Calculated properties

According to LAK on r2SCAN geometries, a Ga atom (bonded to 4 O; 3.25 Å from the defect) at an O vacancy (charge +2; the missing O was bonded to 1 Ga and 3 Zn; nearest metals Ga at 2.0 Å, Zn at 2.1 Å, Zn at 2.6 Å, Zn at 2.7 Å and Ga at 3.2 Å) in Ga-Zn-O in the amorphous phase (Ga:Zn at. ratio 1:5) (remark: such values missed their lab check; a learned potential made the glass) has a quadrupole coupling C_Q of ⁷¹Ga of 27.2 MHz.
According to LAK on r2SCAN geometries, a Ga atom (bonded to 4 O; 2.67 Å from the defect) at an O vacancy holding two H (charge 0; as two H on metals; the missing O was bonded to 2 Ga and 1 Zn; nearest metals Ga at 1.7 Å, Ga at 1.9 Å, Zn at 2.0 Å, Ga at 3.0 Å and Ga at 3.2 Å) in Ga-Zn-O in the amorphous phase (Ga:Zn at. ratio 5:1) (remark: such values missed their lab check; a learned potential made the glass) has a quadrupole coupling C_Q of ⁷¹Ga of 17.4 MHz.
According to r2SCAN, a Ga atom (bonded to 4 O; 2.75 Å from the defect) at interstitial H (charge -1; as a hydroxyl; nearest metals Ga at 2.4 Å, Zn at 2.5 Å, Ga at 2.7 Å, Zn at 2.8 Å and Ga at 2.9 Å) in Ga-Zn-O in the amorphous phase (Ga:Zn at. ratio 2:1) (remark: such values missed their lab check; a learned potential made the glass; metals trap two of the electrons; includes a lasting rearrangement of the glass) has a quadrupole coupling C_Q of ⁷¹Ga of 17.3 MHz and a field-gradient asymmetry η of 0.77.
According to HSE06 on r2SCAN geometries, a Ga atom (bonded to 4 O; 3.68 Å from the defect) at an O vacancy (charge +2; the missing O was bonded to 1 In and 2 Ga; nearest metals Ga at 1.7 Å, Ga at 2.0 Å, In at 2.5 Å, Ga at 3.0 Å and Ga at 3.0 Å) in In-Ga-O in the amorphous phase (In:Ga at. ratio 1:2) (remark: such values missed their lab check; a learned potential made the glass) has a quadrupole coupling C_Q of ⁷¹Ga of 17.0 MHz.
According to LAK on r2SCAN geometries, a Ga atom (bonded to 4 O; to 5 O without the defect; 3.56 Å from the defect) at an O vacancy holding one H (charge -1; as H on metal; the missing O was bonded to 2 In and 2 Zn; nearest metals In at 1.6 Å, In at 2.0 Å, Zn at 2.1 Å, Zn at 3.2 Å and Zn at 3.5 Å) in amorphous In-Ga-Zn oxide (In:Ga:Zn = 5:1:3) (remark: such values missed their lab check; a learned potential made the glass; metals trap two of the electrons, and in HSE06 such forms are almost never as stable as charge +1) has a quadrupole coupling C_Q of ⁷¹Ga of 11.1 MHz.
At the HSE06 on r2SCAN geometries level, a Ga atom (bonded to 4 O; 3.46 Å from the defect) at interstitial H (charge -1; as H on metal; nearest metals Zn at 1.6 Å, Zn at 1.7 Å, Ga at 2.7 Å, Zn at 3.0 Å and Ga at 3.5 Å) in Ga-Zn-O in the amorphous phase (Ga:Zn at. ratio 1:2) (remark: such values missed their lab check; a learned potential made the glass; usually not the lowest form at this charge; includes a lasting rearrangement of the glass; the sign means little, as η is near 1) shows a quadrupole coupling C_Q of ⁷¹Ga of -17.2 MHz.
According to r2SCAN, a Ga atom (bonded to 4 O; 3.35 Å from the defect) at an O vacancy with one H 2.0 Å away (charge -1; as H on metal; the missing O was bonded to 1 In and 2 Ga; the metals nearest to the vacant site are Ga at 1.5 Å, In at 1.6 Å, Ga at 2.3 Å, Ga at 3.3 Å and Zn at 3.6 Å) in a-InGaZnO (In:Ga:Zn = 1:4:1) (remark: such values missed their lab check; a learned potential made the glass; metals trap two of the electrons, and in HSE06 such forms are almost never as stable as charge +1; the sign means little, as η is near 1) has a quadrupole coupling C_Q of ⁷¹Ga of 14.3 MHz and a field-gradient asymmetry η of 0.91.
According to HSE06 on r2SCAN geometries, a Ga atom (bonded to 5 O; 2.45 Å from the defect) at interstitial H (charge +1; as a hydroxyl; nearest metals Ga at 2.3 Å, Ga at 2.5 Å, In at 2.7 Å, In at 2.8 Å and Ga at 3.3 Å) in In-Ga-O in the amorphous phase (In:Ga at. ratio 1:1) (remark: such values missed their lab check; a learned potential made the glass; includes a lasting rearrangement of the glass; the sign means little, as η is near 1) has a quadrupole coupling C_Q of ⁷¹Ga of 18.2 MHz.
According to LAK on r2SCAN geometries, a Ga atom (bonded to 4 O; 3.77 Å from the defect) at an O vacancy (charge +2; the missing O was bonded to 2 Ga and 2 Zn; nearest metals Ga at 1.8 Å, Ga at 2.0 Å, Zn at 2.1 Å, Zn at 2.6 Å and Zn at 3.4 Å) in Ga-Zn-O in the amorphous phase (Ga:Zn at. ratio 1:1) (remark: such values missed their lab check; a learned potential made the glass) has a quadrupole coupling C_Q of ⁷¹Ga of 15.0 MHz.
At the r2SCAN level, a Ga atom (bonded to 4 O; 3.21 Å from the defect) at an O vacancy with one H 2.6 Å away (charge -1; as H on metal; the missing O was bonded to 4 Ga; the metals nearest to the vacant site are Ga at 1.5 Å, Ga at 1.8 Å, Ga at 2.3 Å, Ga at 2.3 Å and Ga at 3.3 Å) in Ga₂O₃ with an amorphous structure (remark: such values missed their lab check; a learned potential made the glass; metals trap two of the electrons) shows a quadrupole coupling C_Q of ⁷¹Ga of -8.1 MHz and a field-gradient asymmetry η of 0.23.
According to r2SCAN, a Ga atom (bonded to 4 O; 3.33 Å from the defect) at an O vacancy holding one H (charge -1; as H on metal; the missing O was bonded to 2 Ga and 1 Zn; nearest metals Ga at 1.5 Å, Ga at 1.7 Å, Zn at 2.3 Å, Ga at 3.2 Å and Ga at 3.3 Å) in a-InGaZnO (In:Ga:Zn = 1:3:2) (remark: such values missed their lab check; a learned potential made the glass; metals trap two of the electrons, and in HSE06 such forms are almost never as stable as charge +1) has a quadrupole coupling C_Q of ⁷¹Ga of -7.5 MHz and a field-gradient asymmetry η of 0.68.
According to LAK on r2SCAN geometries, a Ga atom (bonded to 4 O; 3.41 Å from the defect) at an O vacancy holding two H (charge 0; as two H on metals; the missing O was bonded to 2 In, 1 Ga and 1 Zn; nearest metals Zn at 2.1 Å, In at 2.2 Å, Ga at 2.3 Å, In at 2.4 Å and In at 3.3 Å) in amorphous In-Ga-Zn oxide (In:Ga:Zn = 1:2:1) (remark: such values missed their lab check; a learned potential made the glass) has a quadrupole coupling C_Q of ⁷¹Ga of 14.6 MHz.